First-principles data

PET-MAD-S 1.6 (machine-learned potential) gives orthorhombic Zr<sub>6</sub>MoW<sub>3</sub> (Amm2) a largest normal-mode wavenumber at the simulation cell's Brillouin-zone center of 191.1 cm-1 and a ΔH<sub>mix</sub> relative to Zr<sub>3</sub>W<sub>2</sub> (I4/mmm) and Zr<sub>3</sub>Mo<sub>2</sub> (I4/mmm) of 2.199 meV/atom.

TM predicts that a Sc-for-Hf substitution in monoclinic Ba<sub>2</sub>HfTe<sub>4</sub> (P2<sub>1</sub>/m) (1 of 4 replaced) (remark: doubtful: it includes the strain energy of another functional's geometry) has a ΔE<sub>sub</sub> of -0.24 eV.

r2SCAN predicts that a neutral O interstitial in HfTi3C2N2 (R-3m) (32-atom cell) has a density of states within about 0.4 eV of the Fermi energy of 0.302 states/eV per atom.

mBEEF gives triclinic TiTeSe<sub>4</sub>O<sub>12</sub> (P-1) a median of the energy distribution of optical transitions of 6.284 eV.

Measurements on Sr3As2 (phase not stated) find a formation enthalpy of -147.3 kcal/mol (298 K). PET-OMAD-S (machine-learned potential) gives orthorhombic Sr<sub>3</sub>As<sub>2</sub> (Immm) a ΔH<sub>f</sub> of -1.02 eV atom⁻¹.

HSE06 predicts that Sb substituting for Si in LiInSi2O6 (C2/c) (1 in 8) has a computed energy of the lowest unoccupied state relative to the highest occupied state of 1.878 eV, a total spin moment m<sub>s</sub> of the cell of 1 μB and a largest atomic spin magnetic moment of 0.370 μB.

HSE06 gives orthorhombic CuHg<sub>2</sub>InS<sub>4</sub> (Pmn2<sub>1</sub>) a computed maximum bandgap in the neighbourhood of the Fermi energy of 0.728 eV and a computed energy of the lowest unoccupied state relative to the highest occupied state of 0.728 eV.

PBEsol predicts that a neutral Sn vacancy (next to 6 S) in a sheet of TaSn<sub>3</sub>S<sub>6</sub>Se<sub>2</sub> (36-site supercell) (remark: doubtful) has a workfunction of 6.05 eV.

PBEsol+DMFT predicts that a substitutional Si impurity at the Ru site in barium lanthanum ruthenium oxide (Ba₂LaRuO₆) (P1̄) (1 in every 4 substituted) (remark: not the ground state) has a largest lasting magnetic moment of any d shell in the paramagnetic regime of 2.216 μB and a largest equal-time local magnetic moment of any d shell of 2.581 μB.

PBEsol predicts that tetragonal CeSeCl (P4/nmm) has a unit cell dimension a of 4.254 Å, a length of lattice vector c of 7.697 Å, a D<sub>calc</sub> of 6.068 g/cc, an average nearest-neighbor distance of 2.929 Å and an avg. distance from Se to its 13 NNs of 3.395 Å.

MACE-MPA-0 (machine-learned potential) predicts that orthorhombic Cu<sub>2</sub>SiSSe<sub>2</sub> (Cmc2<sub>1</sub>) (remark: without LO-TO splitting) has a highest Γ-point phonon frequency of 402 cm-1.

r2SCAN predicts that a neutral Y antisite on the In site in hexagonal Y<sub>3</sub>InN<sub>2</sub> (P6<sub>3</sub>/mmc) (36-atom supercell, referenced to the pure elements) has a ΔE<sub>f</sub> of 1.86 eV.

BEEF-vdW predicts that the (010) facet of monoclinic La<sub>3</sub>In<sub>2</sub>Ga<sub>2</sub> (C2/m) (6.2 Å thick film) (remark: doubtful: it includes the strain energy of another functional's geometry) has a surface energy of 0.91 J/m².

OFR2 predicts that a neutral Ba vacancy in tetragonal Ba<sub>2</sub>Ag<sub>3</sub>Al<sub>4</sub>Sn (P-4m2) (30-atom supercell, referenced to the pure elements) (remark: doubtful: it includes the strain energy of another functional's geometry) has a ΔE<sub>f</sub> of 3.32 eV.

r2SCAN gives hexagonal ScMoC<sub>2</sub> (P6<sub>3</sub>/mmc) a ΔH<sub>f</sub> of -0.52 eV atom⁻¹.

HSEsol+SOC gives an In-for-Al substitution in orthorhombic Ga<sub>3</sub>AlP<sub>2</sub>As<sub>2</sub> (Amm2) (1 of 4 replaced) a computed maximum bandgap in the neighbourhood of the Fermi energy of 1.698 eV and a computed energy of the lowest unoccupied state relative to the highest occupied state of 1.698 eV.

r2SCAN predicts that CaLaY2C8 (Imma) has a mean atomic volume of 15.2 Å^3/atom.

MACE-MPA-0 (machine-learned potential) predicts that SrNi2P2 (I4/mmm) has a lowest zone-centre optic mode frequency (negative when imaginary) of 84.02 cm-1.

vdW-DF2 predicts that orthorhombic Pd<sub>7</sub>Au<sub>3</sub>Zn<sub>2</sub> (Fmmm) has a density of states within about 0.4 eV of the Fermi energy of 0.675 states/eV per atom.

HSE06 gives the (010) facet of monoclinic Sr<sub>2</sub>ZnNAs (P2<sub>1</sub>/m) (8.0 Å thick film) an average nearest-neighbor distance of 2.205 Å, a film thickness (nucleus to nucleus) of 5.881 Å and a shortest nearest-neighbor distance of 1.814 Å.

LDA gives a neutral Pt vacancy in rhombohedral Ta<sub>2</sub>PtAl<sub>3</sub> (R-3m) (24-site supercell) a density of states within about 0.4 eV of the Fermi energy of 0.531 states/eV per atom.

r2SCAN predicts that the (100) facet of tetragonal CaScTiPt<sub>2</sub> (I-4m2) (13.1 Å thick film) has a workfunction of 3.38 eV.

r2SCAN+SOC predicts that a neutral Ga-on-In antisite (site 1 of 2) in In3GaP4 (I-42m) (32-atom cell, from the pure elements) (remark: doubtful: it includes the strain energy of another functional's geometry) has a ΔE<sub>f</sub> of -0.03 eV.

r2SCAN+D3(BJ)-ATM+SOC gives a neutral Zn vacancy in tetragonal HfNbZn<sub>2</sub> (P4/mmm) (32-atom supercell, referenced to the pure elements) a ΔE<sub>f</sub> of 2.45 eV.